Computed values

compound & space group & functional & remark & result \\
\hline
Fd3̄m ZnAl₂O₄ (110)/Fd3̄m MgAl₂O₄ (110) & - & r2SCAN+rVV10 & - & work of separation 4.82 J m⁻²; d_min (film–substrate) 1.91 Å; interface dipole (ID) 1.07 eV \\
film of Fm3̄m TiN (100) on I4/mcm Ba₃TiS₅ (001) & - & r2SCAN+rVV10 with HSE06 band edges & this method failed a lab check: a barrier's change between two metals on one substrate & E_c − E_F at the interface 0.366 eV; E_F − E_v at the interface 1.84 eV \\
lanthanum aluminum antimonide La₂AlSb₄ & P4̄m2 & r2SCAN+rVV10 & - & shear modulus 34 GPa; Young's modulus E 86 GPa \\
β-(AlₓGa₁₋ₓ)₂O₃ (x = 0.75)/β-(AlₓGa₁₋ₓ)₂O₃ (x = 0.625) heterojunction, coherently strained to (010)-oriented β-AlGaO₃ & - & a dielectric-dependent hybrid+SOC & - & CBO (β-Al₁.₂₅Ga₀.₇₅O₃ relative to β-Al₁.₅Ga₀.₅O₃) -0.183 eV; computed band gap E_g of β-Al₁.₅Ga₀.₅O₃ 6.93 eV; computed band gap E_g of β-Al₁.₂₅Ga₀.₇₅O₃ 6.67 eV \\
P4̄3m Cu₃VS₄ (100)/P6/mmm Li₃N (101̄0) heterojunction & - & r2SCAN+rVV10 with HSE06 band edges & - & VBO (Cu₃VS₄ relative to Li₃N) -1.00 eV; CBO (Cu₃VS₄ relative to Li₃N) -1.01 eV \\
I4/mmm CaO₂ (001)/Pnma SrZnO₂ (101) heterojunction & - & r2SCAN+rVV10 with HSE06 band edges & - & VBO (CaO₂ relative to SrZnO₂) -0.0189 eV; CBO (CaO₂ relative to SrZnO₂) 1.24 eV \\
Fm-3m Ni(110) on P-62m NaO(10-10) & - & r2SCAN+rVV10 & this method failed a lab check: work of separation & work of separation 3.37 J m⁻² \\
P2₁/m Ta₂Se₃ (101̄)/R3̄m NaInSe₂ (112̄0) & - & r2SCAN+rVV10 & this method failed a lab check: work of separation & work of separation 0.431 J m⁻² \\
wurtzite InSb & - & r²SCAN & - & work of adhesion at the interface with Zn(0001) calculated with the r2SCAN functional 0.47 J m⁻²; interfacial energy with Zn(0001) (r2SCAN) 0.30 J m⁻²; W_ad/W_coh with Zn(0001) (r2SCAN) 0.60 \\
Immm LiC (101)/Fd3̄m Si (100), fit 3 & - & r2SCAN+rVV10 & - & work of separation 1.00 J m⁻²; d_min (film–substrate) 1.86 Å; interface dipole (ID) -2.74 eV \\
Fm3̄m NaBr (110)/Pmc2₁ ScAlN₂ (010) [wurtzite (10-10)] heterojunction & - & r2SCAN+rVV10 with HSE06 band edges & - & VBO (NaBr relative to ScAlN₂) -2.75 eV; CBO (NaBr relative to ScAlN₂) -1.62 eV \\
mercury cadmium oxide HgCd₂O₃ & R3̄m & r²SCAN & - & volume per atom 15.1 Å³ per atom \\
Fm3̄m Au (111)/Pnma Ni₂Si (100), fit 3 & - & r2SCAN+rVV10 & - & work of separation 2.61 J m⁻²; d_min (film–substrate) 2.42 Å; contact potential difference Φ(Au) − Φ(Ni₂Si) 0.842 eV \\
Fm-3m Pb(111) on Pn-3m SiC2N4(111) & - & r2SCAN+rVV10 & - & d_min (film–substrate) 2.53 Å \\
P6₃mc BeO (112̄0)/R3̄m Sb₂Te₂Se (0001) heterojunction & - & r2SCAN+rVV10 with HSE06 band edges & - & VBO (BeO relative to Sb₂Te₂Se) -3.96 eV; CBO (BeO relative to Sb₂Te₂Se) 5.43 eV \\
Pm3̄m TlBr (110)/C2/c LaNbO₄ (010) & - & r2SCAN+rVV10 & - & work of separation 0.451 J m⁻²; d_min (film–substrate) 2.62 Å; interface dipole (ID) -0.104 eV \\
P6₃/mmc ZrNi₃ (101̄1)/R3̄m B₆As (011̄2) & - & r2SCAN+rVV10 & - & d_min (film–substrate) 2.01 Å; interface dipole (ID) 0.00386 eV \\
Ti₄GaC₃ MAX phase & - & r²SCAN & - & bulk elastic modulus 187 GPa \\
Fm3̄m GeTe (111)/P2₁/c Ba₂Bi₂O₅ (101̄) & - & r2SCAN+rVV10 & - & work of separation 0.759 J m⁻²; d_min (film–substrate) 1.92 Å; interface dipole (ID) 2.32 eV \\
Pm3̄m TmIn₃ (110)/P2₁/c HfO₂ (111̄), fit 2 & - & r2SCAN+rVV10 & - & d_min (film–substrate) 2.22 Å; interface dipole (ID) 0.106 eV \\
Zn₃TeS₂ & Cc & r²SCAN & - & net spin moment 0.00 μB per atom \\
P4̄2₁c Pd₄Se (110)/P6̄m2 WC (101̄1) & - & r2SCAN+rVV10 & - & work of separation 4.63 J m⁻²; d_min (film–substrate) 2.08 Å; contact potential difference Φ(Pd₄Se) − Φ(WC) 0.394 eV \\
Fm-3m Mg2Ge(111) on Fm-3m PbSe(111) & - & r2SCAN+rVV10 with HSE06 band edges & - & VBO (Mg₂Ge relative to PbSe) 0.700 eV; CBO (Mg₂Ge relative to PbSe) 0.810 eV \\
C2/m TaTe2(20-1) on Pm-3m MgPd(110) & - & r2SCAN+rVV10 & - & work of separation 1.06 J m⁻²; d_min (film–substrate) 2.67 Å; contact potential difference Φ(TaTe₂) − Φ(MgPd) 0.776 eV \\